Simulation summary

Calculations on the HCl-induced splitting of the Si–N bond in a water-solvated silicon nitride cluster (Si(NHSiH$_3$)$_2$F-NHSiH$_3$) (3 extra explicit H2O, [preassociated etchant] = 1 M, associative mechanism) with ωB97M-V/SMD//B3LYP-D4 (remark: this method missed its lab check; ωB97M-V's Si-N barriers are far below those from measured etch rates) yield a free energy of activation ΔG$_{act}$ (25 °C, max. rise from reactants or any prior minimum) of 48.3 kJ mol⁻¹ and a log10 of the per-bond transition state theory rate in s⁻¹ at 25 °C with 1 M preformed etchant complex of 4.3.
Calculations on the transition state of the gas-phase ligand metathesis of SiHI$_2$CH$_2$CH$_3$ with Zn(C$_2$H$_5$)$_2$ yielding SiI$_2$(CH$_2$CH$_3$)$_2$ and ZnH(C$_2$H$_5$) (on the S = 0 spin surface) with ωB97X-D3(BJ) yield an imaginary frequency ν‡ (absolute value) of 114 1/cm, a Si–Zn distance for the extra bond between the two reactants of 2.51 Å, a Mayer bond order of the additional Si–Zn bond between the two reactants of 0.31 and an overall charge on the first reactant's atoms by Hirshfeld (stockholder) partitioning of -0.20 e.
With r²SCAN with semicore states, we obtain for a Ga atom (bonded to 4 O at 1.82 to 1.92 Å) in a-Ga-Zn-O (cation ratio Ga:Zn = 1:5) (defect-free, melt-quenched sample 7) (remark: such values missed their lab check; a learned potential made the glass) a gallium-71 quadrupolar coupling C_Q of 31.2 MHz.
Calculations on an N atom (bonded to 1 N at 1.61 Å and 2 Si at 1.69 to 1.78 Å; 0.0 Å from the defect's centre; 3.6 Å into the amorphous Si3N4 from the interface at the Ga face (0001) of GaN) at an N dangling bond (backed by two Si) (charge +1; 3.6 Å into the amorphous Si3N4 from the interface at the Ga face (0001) of GaN) in a stack of Si$_3$N$_4$/GaN (polar faces) with r²SCAN ΔSCF on HSE06 geometries (remark: atoms' shifts narrowly missed their lab check; one small model of the interface) yield a change in the same atom's N 1s binding energy on introducing the defect of 1.12 eV.